reaction TiCpCl3(g) + 7/2 SiH2Cl2(g) → TiSi2(s) + 3/2 SiCl2(g) + 5/2 C2H2(g) + 7 HCl(g) by CCSD(T) with measured sublimation enthalpies and rev-vdW-DF2's formation energy of the solid => ΔH_298K for the reaction 12.35 eV
lone F adatom on an octahedrally coordinated (1T) HfSe2 monolayer by rev-vdW-DF2 (remark: the same calculation in r2SCAN+rVV10 missed its lab check on barriers) => Ea for hopping along the fast-diffusion direction 0.798 eV
4H-CSi [P63mc], carbon-site oxygen neighboring carbon-site nitrogen (O_C–N_C), 4H polytype, charge -1, C1 symmetry, atom: the defect's O, with 2 Si as neighbours by r2SCAN meta-GGA => Si–O–Si valence angle 136 deg
bare diamond(100), with symmetric dimers (2×1), reacted SiMe3(NMe2) (split into C4H12NSi (on C) and CH3 (on C)), coverage 0.99 per nm² by r²SCAN on r²SCAN+rVV10 geometries (remark: other products may be lower) => adsorbate-induced vacuum level shift relative to the adsorbate-free surface -1.30 eV
gas-phase abstraction Ni(Me-amd)2 + H → Ni(CH3NC(CH2)NCH3)(Me-amd) + H2, Me-amd: N,N'-dimethylacetamidinate by PBE0-D3(BJ)//ωB97X-D3(BJ) (remark: the same calculation in ωB97M-V missed its lab check on activation energies) => 298 K activation enthalpy for the doublet channel measured from the separated-reactant asymptote 16.2 kJ/mol
isolated slab with 8 metal-atom layers built from bulk P42/nmc Hf0.5Zr0.5O2 in the (100) orientation, Miller indices for a 3.6 × 3.6 × 5.2 Å cell, alternating Hf and Zr planes, 1 × (3 O → 2 N) per face per 37 Å² cell by HSE06 on r²SCAN+rVV10 geometries (remark: not checked against measurements; the bare film is only metastable; it may have no barrier to the lower form; only metastable) => total energy change from the clean film per replacement of 3 O by 2 N, with NH3 uptake and H2O release (exothermic if negative) 3.909 eV, ionization energy shift with respect to the bare film (referenced to the bulk band edge, average of both faces) -0.96 eV
hydroxylated α-cristobalite SiO2(101) (single silanols, 4.9 OH/nm²), band of the O-C stretch of CH2 bonded to C and O (mixed with the C-C stretch of CH3 bonded to C; the 3rd highest in wavenumber of 3 such; one mode per cell) at the reacting site after the step O-H* + Hf(OEt)4 → O-Hf(OEt)3* + EtOH, lateral cell size 1.6 nm² by r²SCAN+rVV10 (remark: such values missed their lab check in r2SCAN+rVV10; the product may have lower forms) => harm. freq. 1075 cm^-1
amorphous In-Zn oxide (In:Zn = 1:5), O atom (bonded to 4 Zn; 3.70 Å from the defect) at interstitial H (charge +1; as a hydroxyl; nearest metals Zn at 2.4 Å, Zn at 2.4 Å, Zn at 2.5 Å, In at 2.7 Å and Zn at 2.7 Å) by r2SCAN meta-GGA (remark: not checked against measurements; a learned potential made the glass; without the cell's charged background, about 0.2 eV higher per unit of positive charge; with the core hole its sign may differ) => initial-state O 1s core-level shift (CLS) from the mean O binding energy in the defect-free film 0.02 eV, initial-state O 1s core-level binding energy shift relative to the same atom in the defect-free structure 0.05 eV
wurtzite GaN, gallium-site lithium neighboring gallium-site germanium (Li_Ga–Ge_Ga), lowest-energy structure taken separately for each charge by HSEsol (remark: not checked against measurements) => acceptor ionization energy (0/-) 0.76 eV, linear pressure coefficient of ε(0/-1) − E_VBM -8 meV/GPa, linear pressure coefficient of E_CBM − ε(0/-1) 45 meV/GPa
antipolar orthorhombic (Pbca) HfO2 doped with 6.25 cat.% Li, charge-compensated by oxygen vacancies on 4.69% of the O sites, fully relaxed, single Hf30Li2O61 SQS by HSE06 on r²SCAN+rVV10 geometries (remark: not checked against measurements) => highest occupied energy level vs. that of the polar Pca2_1 polymorph, aligned on the anions -0.07 eV, conduction-band offset relative to the polar Pca21 phase (anion-aligned) -0.15 eV
Si dangling bond (backed by two Si and one O) near the interface of SiO2 on Si(001) under 1.5% biaxial compression, 0.7 Å into the Si from interface 2, total charge 0, reaction: Si• + H2 → Si-H + H by RPBE (remark: one path at one site in one model; the released atom ends up bonded, not free; the same calculation in HSE06 missed its lab check) => ΔE‡ (forward) 0.32 eV, activation energy for the reverse reaction, Ea,r 0.34 eV, ΔE_rxn -0.03 eV
W(110), with half a layer of O in threefold hollows (2×1), In atom (in C2H6In; bonded to 2 C, and to 3 W of the surface) of the adsorbed product of the step InMe3 → InMe2* + Me*, coverage 0.88 per nm² by RPBE ΔSCF on r²SCAN+rVV10 geometries (remark: its lab check passed, but had no case like this; its calibration, in a metal, may not carry over; the product may have lower forms) => BE(In 3d5/2) relative to the Fermi edge with single-line experimental calibration 444.04 eV
CNb [Fm-3m], osmium diffusion via vacancies, on the C sublattice, in a pair with one C vacancy by optB86b-vdW on r²SCAN geometries (remark: the same calculation in r2SCAN missed its lab check) => activation energy of diffusion at a fixed vacancy concentration 2.31 eV
α-Al2O3 [R-3c], aluminum-site zirconium neighboring aluminum-site zirconium (Zr_Al–Zr_Al), charge +1, spin 1/2, about D3 symmetry, nucleus: Al with 6 O at 1.81 to 2.00 Å, 2.93 Å from the atom with the most spin, mean of 6 alike by DD-PBE0 on HSE06 geometries (remark: the isotropic part lacks core polarization) => ²⁷Al Fermi contact coupling A_iso 2.72 MHz, ²⁷Al anisotropic hyperfine constant b (A∥ = a + 2b) 0.40 MHz
amorphous In-Ga-Zn-O (In:Ga:Zn = 2:3:1), O atom (bonded to 2 In and 2 Zn; 3.26 Å from the defect) at interstitial H (charge -1; as a hydroxyl; nearest metals Zn at 2.4 Å, In at 2.5 Å, In at 2.5 Å, Ga at 2.7 Å and Ga at 2.7 Å) by r2SCAN meta-GGA (remark: such values missed their lab check; a learned potential made the glass; metals trap two of the electrons, and in HSE06 such forms are almost never as stable as charge +1) => oxygen-17 quadrupolar coupling C_Q -2.06 MHz, asymmetry parameter η of the electric field gradient tensor 0.67
MgZn3Se4 [P-43m], interstitial Mo, an ordered alloy, with the pure elements as reservoirs by rev-vdW-DF2 with HSE06 band edges (remark: a lower state may be missing; not checked against measurements) => formation energy with the Fermi level at midgap 3.91 eV, most stable charge state with the Fermi level at midgap 2 e